Within r2SCAN+rVV10, the reaction O-H* + MoO2Cl2 → O-MoOCl2(OH)* at a full inhibitor layer of bis(dimethylamino)dimethylsilane (bound by SiMe2(NMe2)2 + H* → SiC4H12N* + C2H7N; 3.1 per nm²), less one molecule per cell, on a-Ta2O5 with an OH site density of 4.7 sites/nm² (1.27 nm² cell) (remark: one patch of a glass that a learned potential made; other bonds change too; the slab has a lower form) is found to have a Bader charge of the reacting H atom at the transition state of 0.63 e and a Bader charge of the reacting Mo atom at the transition state of 2.51 e.
Within detailed balance with unit sticking on optB88-vdW//rev-vdW-DF2, N(CH3)3 adsorbed on Al/Sc-terminated Al3Sc(111) (remark: the same calculation in rev-vdW-DF2 missed its lab check on binding energies) is found to have a log10 of the desorption rate constant in s⁻¹ (200 °C) of 5.9, a log10 of the desorption rate constant in s⁻¹ (300 °C) of 7.7 and a log10 of the desorption rate constant in s⁻¹ (400 °C) of 8.9.